amorphous SiO2 with 4.1 OH/nm², reaction O-[C5H13O2Si]* + Ru(EtCp)(dmpd) → O-Ru(EtCp)* + [C5H13O2Si]dmpd (Ru(EtCp)(dmpd) = (2,4-dimethylpentadienyl)(ethylcyclopentadienyl)ruthenium) at a full inhibitor layer of trimethoxy(propyl)silane (bound by Si(nPr)(OMe)3 + H* → SiC5H13O2* + CH4O; 2.8 per nm²), at a gas pressure of 10 Pa, in a 1.45 nm² simulation cell by transition-state theory on ωB97M-V//r²SCAN+rVV10 (remark: not checked against measurements; a structure isn't fully relaxed; from a constrained structure, not a true saddle; one patch of a glass that a learned potential made; the final products' energy is unknown; the slab has a lower form; with estimated vibrations) → log10 of the net rate per site in s⁻¹, ignoring competing reactions (150 °C) -59.4, log10 of the net rate per site in s⁻¹, ignoring competing reactions (250 °C) -48.3, log10 of the net rate per site in s⁻¹, ignoring competing reactions (350 °C) -40.8
amorphous Si3N4 surface with 4.3 NH2 nm⁻² and 4.3 NH nm⁻², reaction N-H* + Ru(EtCp)2 → N-Ru(EtCp)* + EtCpH (Ru(EtCp)2 = bis(ethylcyclopentadienyl)ruthenium), at a gas pressure of 10 Pa, in a 1.16 nm² simulation cell by transition-state theory on r²SCAN+rVV10 (remark: this method missed its lab check on sticking probabilities; a higher saddle may lie on the way; a lower path may exist; crowded by its periodic images; its edge-sharing tetrahedra may be unusually reactive; one patch of a glass that a learned potential made; the slab has a lower form) → log10 of the net rate per site in s⁻¹, ignoring competing reactions (150 °C) -20.0, log10 of the net rate per site in s⁻¹, ignoring competing reactions (250 °C) -16.4, log10 of the net rate per site in s⁻¹, ignoring competing reactions (350 °C) -14.0, log10 of the net rate per site in s⁻¹, ignoring competing reactions (450 °C) -12.2
bare Ru(0001), reaction Hf(NMe2)4 → C8H23HfN4* + H* (by C-H scission; Hf(NMe2)4 = tetrakis(dimethylamido)hafnium) at a full inhibitor layer of butanoic acid (bound by nPrCOOH → C4H7O2* + ½ H2; 6.3 per nm²), less one molecule per cell,, 1.57 nm² cell, gas at 10 Pa by transition-state theory on optB88-vdW//r²SCAN+rVV10 (remark: not checked against measurements; a product has no bond to the surface, and might desorb; assumes that the H is carried off; with estimated vibrations) → log10 of the net rate per site in s⁻¹, ignoring competing reactions (150 °C) -24.3, log10 of the net rate per site in s⁻¹, ignoring competing reactions (250 °C) -20.9, log10 of the net rate per site in s⁻¹, ignoring competing reactions (350 °C) -18.6